polar orthorhombic (Pca21) ZrO2 with Y on 6.25% of the cation sites and compensating vacancies on 1.56% of the O sites, (001) film at +1% biaxial strain, one quasi-random Zr30Y2O63 cell by r²SCAN+rVV10 => Y effective coordination number 6.4, mean bond distance of Y to its bonded neighbours 2.269 Å, Zr effective coordination number 6.6, mean bond distance of Zr to its bonded neighbours 2.150 Å, O effective coordination number 3.4, mean bond distance of O to its bonded neighbours 2.154 Å
monoclinic (P21/c) HfO2 with Y on 12.5% of the cation sites and compensating vacancies on 3.12% of the O sites, stress-free, one quasi-random Hf28Y4O62 cell by r²SCAN+rVV10 => Y effective coordination number 6.6, mean bond distance of Y to its bonded neighbours 2.272 Å, Hf effective coordination number 6.5, mean bond distance of Hf to its bonded neighbours 2.120 Å, O effective coordination number 3.4, mean bond distance of O to its bonded neighbours 2.133 Å
antipolar orthorhombic (Pbca) Hf0.5Zr0.5O2 with Y on 6.25% of the cation sites and compensating vacancies on 1.56% of the O sites, clamped to the polar phase's (001) plane at -3% biaxial strain, in its own lowest orientation, one quasi-random Hf15Zr15Y2O63 cell by r²SCAN+rVV10 => Y effective coordination number 6.4, mean bond distance of Y to its bonded neighbours 2.249 Å, Hf effective coordination number 6.8, mean bond distance of Hf to its bonded neighbours 2.126 Å, Zr effective coordination number 6.7, mean bond distance of Zr to its bonded neighbours 2.138 Å
Pca2₁ ZrO$_2$ with 12.5% Y on cation sites, compensated by vacancies on 3.12% of O sites, (001) film, in-plane biaxial strain +2%, a single quasi-random Zr$_{28}$Y$_4$O$_{62}$ configuration by r²SCAN+rVV10 (remark: a more distorted form of the stress-free polar phase is lower) => Y effective coordination number 6.8, mean bond distance of Y to its bonded neighbours 2.314 Å, Zr effective coordination number 6.4, mean bond distance of Zr to its bonded neighbours 2.148 Å, O effective coordination number 3.3, mean bond distance of O to its bonded neighbours 2.161 Å